DFT results

| compound | symmetry | system | functional | result |
|---|---|---|---|---|
| MoC | P-6m2 | one extra Sn atom, kick-out configuration on an C site | r2SCAN meta-GGA | Bader charge on Sn 0.11 e; magnetic moment on the Sn atom 0 Bohr magnetons; relaxation volume 23.1 Å^3; shortest tin-molybdenum distance 2.42 Å; shortest tin-carbon distance 2.86 Å |
| Ni3Si | Pm-3m | Sn interstitial migration | r2SCAN meta-GGA | QTAIM (Bader) net atomic charge of Sn at the saddle point 0.38 e; transition-state tin magnetic moment 0 Bohr magnetons; relaxation volume at the saddle point 33.7 Å^3; nearest tin-nickel distance at the transition state 2.25 Å; nearest tin-silicon distance at the transition state 2.46 Å |
| Ru2Al3 | I4/mmm | Sn on Al's site, the lowest of the inequivalent sites | r2SCAN meta-GGA | Bader charge on Sn 0.51 e; magnetic moment on the Sn atom 0 Bohr magnetons; relaxation volume 6.5 Å^3; shortest tin-ruthenium distance 2.68 Å; shortest tin-aluminum distance 2.84 Å |